{"compound": "Mo5W4Al", "space_group": "P4/mmm", "method": "rMS-RPBEl", "volume [Å3/atom]": 16}
{"compound": "monoclinic C5H10N2Te2", "space_group": "C2/c", "system": "at 6 GPa", "method": "PET-OMat-S+D3(BJ) (machine-learned potential)", "volume [Å3/atom]": 8}